| Compound | Space group | System | Method | Remark | Result |
|---|---|---|---|---|---|
| Mn2CoGa | Imm2 | (001) surface, ending in MnCo over Mn | r²SCAN | - | work function 4.36 eV |
| Ge1 O5 Pb3 | No. 4 | Va$_{O}$, site 2a at 0.12 0.69 0.89 | r²SCAN with HSE06 band edges | - | transition level above valence band (-1/-2) 3.14 eV; transition level below conduction band (-1/-2) 0.16 eV |
| monoclinic hafnium oxide | - | Ta$_{Hf}$-Zr$_{Hf}$ associate | HSE | - | transition level above valence band (+1/0) 4.56 eV; transition level below conduction band (+1/0) 1.13 eV; transition level above valence band (0/-1) 5.15 eV; transition level below conduction band (0/-1) 0.54 eV |
| Os2Si3 | Pbcn | - | r²SCAN with HSE06 band edges | - | p type limit above valence band 0.24 eV; n type limit below conduction band 0.07 eV |
| Al2 Ba1 O7 Sb2 | No. 155 | H$_{i}$ | HSE | further charges may be stable | transition level above valence band (+1/-1) 3.27 eV; transition level below conduction band (+1/-1) 1.17 eV |
| Au1 Ru1 Sc2 | No. 123 | (101) face, outermost layer Ru, subsurface Sc | r²SCAN | - | work function 3.72 eV |
| Bi1 O4 Sc1 | No. 13 | (010) face, outermost layer 2 O, subsurface Sc, from the bulk band edges | HSE | - | ionization potential 8.35 eV |
| IGZO | No. 10 | Sn interstitial migration, ordered crystalline, q = +4 | HSE | In r2SCAN a form with the displaced host atom further from the guest, or the host further rearranged, lies up to 0.9 eV below the lowest compact form | migration barrier (along [0 1 0]) 1.31 eV |
| alpha-quartz SiO2 | P3221 | S on O's site next to interstitial Na | HSE | - | transition level above valence band (0/-1) 5.54 eV; transition level below conduction band (0/-1) 2.25 eV |
| ordered GeTe$_{0.5}$Se$_{0.5}$ | No. 160 | F$_{Se}$ | r²SCAN+rVV10 with HSE06 band edges | - | zero phonon line (electron capture at charge 0) 0.27 eV; relaxation energy (electron capture at charge 0) 0.18 eV; mean phonon energy (electron capture at charge 0) 16 meV; lower bound on the Huang Rhys factor (electron capture at charge 0) 11.3; classical barrier to nonradiative capture (electron capture at charge 0) 0.01 eV |
| BaHf(PO4)2 | C2/m | neutral P vacancy, P-rich | r²SCAN | - | unrelaxed formation energy 17.32 eV; change of net moment 1 μB |
| ilmenite magnesium metastannate | - | Al$_{Sn}$ | r²SCAN with HSE06 band edges | further charges may be stable | unpaired electrons (charge +1) 2; unpaired electrons (charge 0) 1; unpaired electrons (charge -1) 0.00 |
| Ge1 Se3 Tl2 | No. 2 | Se$_{Ge}$, in the growth that favours it most | r²SCAN+rVV10 with HSE06 band edges | - | formation energy with Fermi level at valence band top (charge +2) 0.53 eV; formation energy with Fermi level at valence band top (charge +1) 1.15 eV; formation energy with Fermi level at valence band top (charge 0) 1.18 eV; formation energy with Fermi level at valence band top (charge -1) 1.77 eV; formation energy with Fermi level at valence band top (charge -2) 2.64 eV |
| Al1 Ba1 Ga1 Te4 | No. 125 | Mg$_{Ga}$ | r²SCAN+rVV10 with HSE06 band edges | further charges may be stable | unpaired electrons (charge 0) 1; unpaired electrons (charge -1) 0.00 |
| Ag1 Cd2 In1 Se4 | No. 121 | (110) face, outermost layer AgInSe$_{2}$, subsurface Cd$_{2}$Se$_{2}$, from the bulk band edges | r²SCAN+rVV10 | - | ionization potential 5.71 eV |
| Si3N4 | - | Ti migration by the interstitial mechanism, β-phase, charge +2, unpaired electrons: 2 | RPA+ on r²SCAN's orbitals | this method missed its lab check | migration barrier (along [0 0 1]) 0.65 eV |